DFT results

| crystal | functional | remark | E$_{th}$ (thermochemical, 0 K) [eV] |
|---|---|---|---|
| dissociative electron ionisation of an isolated IrOI₂ molecule giving neutral IrI₂, O⁺ and 2 outgoing electrons | B2GP-PLYP-D3(BJ)//ωB97X-D3(BJ) | not checked against measurements | 18.44 |
| the gas-phase dissociative electron attachment e⁻ + SiH2(SH) → SiH2 + SH⁻ | r2SCAN-D4//ωB97X-D3(BJ) | not checked against measurements | 0.96 |